Calculated properties

a-In–Ga–Zn–O with cation ratio In:Ga:Zn = 2:1:1, In atom (with a share of the trapped electrons; neighbours O at 2.21, 2.23, 2.28 and 2.49 Å; nearest metal Zn at 2.86 Å; 4.08 Å from the defect) at interstitial H (charge -1; as a hydroxyl; nearest metals Ga at 2.3 Å, Ga at 2.4 Å, Zn at 2.6 Å, Zn at 2.6 Å and Zn at 2.6 Å)
functional: HSE06 on r2SCAN geometries
remark: such values missed their lab check, which had only other elements; a learned potential made the glass; it may ionize in a larger cell; metals trap two of the electrons, and in HSE06 such forms are almost never as stable as charge +1; the sign means little, as η is near 1
C_Q(¹¹⁵In): -182 MHz
η_Q: 0.83

gas-phase reaction Mo(iPr)Cl5 → MoCl5 + iPr
functional: a collision-limit estimate on CCSD(T)//PBE0-D3(BJ)
remark: not checked against measurements
log10 of an upper bound on the high-pressure rate constant in s⁻¹ at 200 °C: 11.3
log10 of an upper bound on the high-pressure rate constant in s⁻¹ at 300 °C: 12.8

BOC(CF3)(CHC(CF3)(O)) adsorbed on Ir(211)
functional: rev-vdW-DF2
remark: this method missed its lab check
formation energy with gas-phase BH3, H2O, CH4, HF and H2 molecules as reference: 5.11 eV

Ru (0001), bare, reaction Ru(EtCp)(dmpd) → C14H19Ru* + H* (by C-H scission; Ru(EtCp)(dmpd) = (2,4-dimethylpentadienyl)(ethylcyclopentadienyl)ruthenium) at a full inhibitor layer of acetylacetone (enol) (bound by Hacac → C5H7O2* + ½ H2; 2.5 per nm²), cell footprint 1.57 nm²
functional: r2SCAN+rVV10
remark: the inhibitors move aside, over an unknown barrier
q_B(reacting Ru, TS) from Bader charge analysis: 0.10 e
q_B(reacting C, TS) from Bader charge analysis: -0.14 e
q_B(reacting H, TS) from Bader charge analysis: -0.09 e

alpha-quartz silicon(IV) oxide, C–Sn complex (C_Si–Sn_Si), q = 0, point group C1
functional: PBEsol at r2SCAN's lattice
remark: the structure may be metastable in r2SCAN
⟨d(C–O)⟩ over 4 O neighbors of the defect C: 1.395 Å

Ga0.75Sc0.25N:Lu (16.7 cat%), layered hexagonal structure with the layers fixed flat, zero stress, one Ga28Sc12Lu8N48 special quasirandom structure (SQS)
functional: HSE06 on r2SCAN+rVV10 geometries
remark: not checked against measurements
highest occupied level relative to that of the wurtzite phase, aligned at the anions: 0.91 eV
CBM relative to wurtzite CBM (aligned at the anions): -0.11 eV

the gas-phase dissociative electron attachment e⁻ + SiCl3Br → SiCl3⁻ + Br
functional: ωB97M-V//ωB97X-D3(BJ)
remark: not checked against measurements
thermochemical threshold at 0 K: 0.88 eV

N2 on Mo/N-terminated β-Mo2N(001)
functional: r2SCAN+rVV10//rev-vdW-DF2
remark: the same calculation in rev-vdW-DF2 missed its lab check on binding energies
harmonic Gibbs free energy of adsorption at 10 Pa and 200 °C: -0.29 eV
harmonic Gibbs free energy of adsorption at 10 Pa and 300 °C: -0.04 eV
harmonic Gibbs free energy of adsorption at 10 Pa and 400 °C: 0.21 eV

P on S's site in free-standing monolayer 1T-SnS2
functional: r2SCAN+rVV10 with spin–orbit coupling
remark: one charge is never the lowest in HSE06 (negative U); such values missed their lab check
E(1+/0) - E_VBM: 0.81 eV
E_CBM - E(1+/0): 1.15 eV
position of the +1/0 defect transition level relative to E_vac: -6.30 eV
E(0/1-) - E_VBM: 1.02 eV
E_CBM - E(0/1-): 0.94 eV
position of the 0/-1 defect transition level relative to E_vac: -6.09 eV

tetragonal germanium oxide, Cr-on-Ge substitution (Cr_Ge)
functional: hybrid DFT (HSE06)
remark: this charge state isn't settled
d_NN(Cr–O) at q = +1: 1.84 Å
displacement of Cr from the lattice site in charge state +1: 0.00 Å
d_NN(Cr–O) at q = 0: 1.89 Å
displacement of Cr from the lattice site in charge state 0: 0.00 Å
d_NN(Cr–O) at q = -1: 1.95 Å
displacement of Cr from the lattice site in charge state -1: 0.00 Å

a-Al2O3/a-InGaZn4O7 stack, O atom (bonded to 1 H at 0.97 Å, 1 Al at 1.80 Å and 1 Zn at 2.01 Å; bonded to the added H; 0.1 Å into the amorphous InGaZn4O7 from the interface) at C on O's site with added H (charge 0; spin moment 1 μB; 1.4 Å into the amorphous InGaZn4O7 from the interface) in a stack
functional: PBEsol ΔSCF on HSE06 geometries
remark: atoms' shifts narrowly missed their lab check; one small model of the interface; includes a wider rearrangement of the stack; a lower structure may be missing
initial-state contribution to the O 1s core-level shift relative to the same atom without the defect: 1.72 eV
final-state component of the O 1s CLS vs. the same atom in the defect-free cell: 0.09 eV

amorphous Si3N4 with 4.3 NH2 and 4.3 NH per nm², etch step (*N)SiF3 + HCl(g) → *NH + SiClF3(g) (HCl breaking the last Si-N back bond; once the site has reacted with 2 HF), at the Si that starts bonded to F at 1.58, F at 1.58, F at 1.58 and N at 1.67 Å, whose 1.67 Å bond breaks, 1.16 nm² cell
functional: HSE06-D3(BJ)//r2SCAN+rVV10
remark: its edge-sharing tetrahedra may be unusually reactive; one patch of a glass that a learned potential made; one site of one small amorphous model; the surface is metastable, as it has a lower form
theoretical thin-slab E_gap incl. surface states after reaction and desorption of any volatile product: 4.24 eV
highest occupied orbital energy ε_HOMO of the slab relative to E_vac (post-step, any volatile product removed): -5.09 eV
lowest unoccupied eigenvalue of the reacted slab, referenced to the vacuum level, with no gas-phase products present: -0.85 eV

amorphous-phase InGaZnO4, O atom (bonded to 2 In and 2 Zn; 3.96 Å from the defect) at an O vacancy (charge 0; the missing O was bonded to 1 In and 3 Zn; nearest metals In at 1.5 Å, Zn at 2.0 Å, Zn at 2.1 Å, Zn at 2.2 Å and Ga at 3.9 Å)
functional: LAK on r2SCAN geometries
remark: such values missed their lab check; a learned potential made the glass
¹⁷O NMR quadrupolar coupling parameter C_Q: 2.98 MHz

a-In–Ga–Zn–O with cation ratio In:Ga:Zn = 4:2:3, O atom (bonded to 2 In and 2 Zn; 3.70 Å from the defect) at an O vacancy holding one H (charge +1; as H on metal; the missing O was bonded to 3 In and 1 Zn; nearest metals In at 1.9 Å, Zn at 2.0 Å, In at 2.5 Å, In at 3.1 Å and Zn at 3.5 Å)
functional: DFT (r2SCAN)
remark: such values missed their lab check; a learned potential made the glass; the sign means little, as η is near 1
¹⁷O NMR quadrupolar coupling parameter C_Q: -2.69 MHz
η_Q: 0.99

CH2CHI adsorbed on the Rh(111) surface
functional: detailed balance with unit sticking on r2SCAN+rVV10//rev-vdW-DF2
remark: the same calculation in rev-vdW-DF2 missed its lab check on binding energies; some starts fell apart, so it may be short-lived; the slab's lower magnetic state isn't used
log10 of the desorption rate constant in s⁻¹ at 200 °C: -8.9
log10 of the desorption rate constant in s⁻¹ at 300 °C: -4.4
log10 of the desorption rate constant in s⁻¹ at 400 °C: -1.2

a-In–Ga–Zn–O with cation ratio In:Ga:Zn = 2:2:1, O atom (bonded to 2 In and 1 Zn at 1.89 to 2.05 Å), melt-quench model no. 2, without defects
functional: r2SCAN with semicore states
remark: such values missed their lab check; a learned potential made the glass
¹⁷O NMR quadrupolar coupling parameter C_Q: 4.83 MHz

corundum (aluminium oxide), Ga-on-Al substitution (Ga_Al), charge -1, spin 1/2, about C3 symmetry, nucleus: O with 4 Al at 1.82 to 2.03 Å, 4.2 Å from the atom with the most spin, mean of 3 alike
functional: DD-PBE0 on HSE06 geometries
remark: this charge is never the stable one
a_iso(¹⁷O): -9.02 MHz
anisotropic ¹⁷O hyperfine coupling constant b (A∥ = a + 2b): -0.65 MHz
local spin population from Voronoi analysis: 0.005 electrons

(100)-oriented HfF4 surface, reaction Hf* + 4 F* + 3 HCl(g) → Hf vacancy + HfFCl3(g) + 3 HF(g) at a top Hf atom (originally bonded to 6 F), simulation cell with a 1.52 nm² cross-section parallel to the surface
functional: ωB97M-V//r2SCAN+rVV10
remark: r2SCAN+rVV10 missed its lab check on which materials etch
energy of the overall reaction per atom removed: 4.24 eV

Cl-covered monoclinic HfO2(-111), 9.2 Cl atoms/nm², reaction Hf* + 4 Cl* + 2 N2H4(g) → Hf vacancy + HfCl4(N2H4)2(g) at a top Hf atom (originally bonded to 4 O and 3 Cl), simulation cell with a 1.31 nm² cross-section parallel to the surface
functional: rev-vdW-DF2//r2SCAN+rVV10
remark: not checked against measurements; includes the strain of a crowded layer; may include a rearrangement of the surface
energy of the overall reaction per atom removed: -1.26 eV

bare Si(001)-(2×1) surface, biaxial strain −3.0%, reaction SiH3CH3(g) → SiH2CH3* + H* (dissociative adsorption) at the two atoms of one dimer (bare Si and bare Si), cell cross-section 2.22 nm² parallel to the surface
functional: HSE06-D3(BJ)//r2SCAN+rVV10
remark: r2SCAN+rVV10 missed its lab check on barriers
activation barrier relative to the adsorbed state: 0.37 eV
energy of the transition state above the separated reactants: -0.34 eV
E_a,rev: 2.05 eV

wurtzite AlN [P63mc], vacancy of Al, charge -3, atom: N with 3 Al at 1.78 to 1.80 Å, 2.1 Å from the defect
functional: r2SCAN ΔSCF
remark: such values missed their lab check
ΔE_B(N 1s) relative to the perfect crystal: -3.07 eV
initial-state component of the nitrogen 1s XPS chemical shift, referenced to the defect-free host: -2.98 eV
core-hole screening component of the nitrogen 1s XPS chemical shift vs. the defect-free crystal: -0.09 eV

P21/c ZrO2 with 12.5% Ge on the cation sublattice in a layered arrangement that sequentially fills neighboring cation planes normal to the polar-phase a axis, no applied stress or strain, modeled with a Zr28Ge4O64 cell
functional: r2SCAN+rVV10
mean Born dynamical charge of Ge: 4.42 e
mean Born dynamical charge of Zr: 5.29 e
mean Born dynamical charge of O: -2.59 e

Sb/1H-MoSe2 free-standing monolayer with a four-Se vacancy cluster made of two adjacent empty columns (one Sb atom)
functional: HSE06+rVV10 on r2SCAN+rVV10 geometries
remark: the same calculation in r2SCAN+rVV10 missed its lab check
adsorption energy at the most stable site, relative to the isolated atom (positive = bound): 3.78 eV
relative energy of the permeation transition state (reference: isolated atom): -2.89 eV
energy at the global minimum site vs. adatom on the pristine sheet: -3.44 eV
energy of the penetration transition state referenced to the adatom on the pristine sheet: -2.54 eV

one Cr adatom on free-standing monolayer h-BN with a four-atom hole (one N and its three neighbours) whose 6 rim atoms are replaced by O
functional: r2SCAN+rVV10
remark: not checked against measurements
energy barrier for passing through the monolayer from the landing site: 0.67 eV

amorphous In-Ga-Zn oxide (In:Ga:Zn = 3:1:2), Zn atom (bonded to 4 O; 2.92 Å from the defect) at interstitial H (charge -1; as a hydroxyl; nearest metals Zn at 2.5 Å, Ga at 2.6 Å, Zn at 2.6 Å, Zn at 2.6 Å and In at 2.7 Å)
functional: DFT (r2SCAN)
remark: not checked against measurements; a learned potential made the glass; it may ionize in a larger cell; metals trap two of the electrons, and in HSE06 such forms are almost never as stable as charge +1; includes a lasting rearrangement of the glass; without the cell's charged background, about 0.2 eV higher per unit of positive charge; with the core hole its sign may differ
initial-state ΔBE(Zn 1s) vs. the Zn mean in the defect-free film: 0.26 eV
initial-state zinc 1s core-electron binding energy minus that of the same atom without the defect: -0.41 eV

Mo(321) surface reaction MoO(N(CH3)2) → MoO + N(CH3)2 (all species adsorbed)
functional: rev-vdW-DF2
remark: this method missed its lab check
activation barrier relative to the adsorbed reactant: 0.65 eV

elementary step Al(N(CH3)2)2(Me-amd)* → Al(N(CH3)2)2* + Me-amd* on the mixed Al/Ni termination of NiAl(110), Me-amd: N,N'-dimethylacetamidinate
functional: rev-vdW-DF2
remark: the saddle is mainly another motion than the bond's breaking
Al–N distance in the transition state, breaking bond: 3.30 Å
imaginary frequency of the transition state (magnitude, rigid slab): 2 cm^-1
net adsorbate charge at the transition state from Bader analysis: -0.42 e
zero-point energy correction to the forward activation energy: -0.06 eV

bare TiN(100), surface Ti atom (bonded to 5 N, and to S of the adsorbate; 0.1 Å below the adsorbate-free surface's top heavy atom) beside intact adsorbed PhSH, coverage 0.86 per nm²
functional: r2SCAN ΔSCF on r2SCAN+rVV10 geometries
remark: its lab check passed, but had no case like this; its calibration, in a metal, may not carry over
BE(Ti 2p3/2) relative to the Fermi edge with single-line experimental calibration: 454.79 eV

cubic SrTiO3 [Pm-3m], Cr on Ti's site
functional: hybrid DFT (HSE06)
remark: a further charge may be stable; this method missed its lab check
most positive thermodynamically stable charge state: 2 e
lowest stable charge state: -1 e

m-Hf0.5Zr0.5O2 (-111) slab in vacuum (P21/c, 8 cation layers), Hf/Zr alternating plane by plane, lateral cell relaxed, areas of the unrelaxed cut, unpassivated
functional: one-shot HSE06 on r2SCAN+rVV10 orbitals and geometries
remark: not checked against measurements; the k-mesh can miss a band edge
depth of the bulk conduction band minimum below the higher of the two surface vacuum levels: 2.53 eV
electron affinity χ of the lower-E_vac face, referenced to the bulk conduction band minimum: 2.48 eV

a parallel bilayer of SnSe2 on ZrSe2 in AbC BcA stacking, sites lettered from the bottom, anions in capitals, strained to a common lattice
functional: rev-vdW-DF2
remark: not checked against measurements
valence band edge referenced to the upper vacuum level: -5.916 eV
conduction band edge E_c relative to the vacuum level on the upper side: -5.555 eV

free-standing ZrO2 slab (parent phase: polar orthorhombic Pca21, orientation: (111), cation layers: 5), polar axis along c, under -1.5% biaxial strain, clean surfaces
functional: r2SCAN+rVV10
remark: not checked against measurements; includes the effect of the field from its faces' net charge
excess normal force per unit width per face along the 7.07 Å cell edge (positive in tension): 3.10 N/m
excess in-plane normal force per unit width per face perpendicular to the 7.07 Å cell edge (positive in tension): 4.27 N/m
magnitude of the excess shear stress per face along the 7.07 Å cell edge: 0.18 N/m